DFT results

According to ωB97M-V//ωB97X-D3(BJ), gaseous VCl3(NHtBu)⁺ (singlet, cation of: (tert-butylamido)trichlorovanadium) (remark: the ion is at best metastable) has a singlet–triplet splitting ΔEST (triplet minus singlet, no ZPE) of 0.55 eV.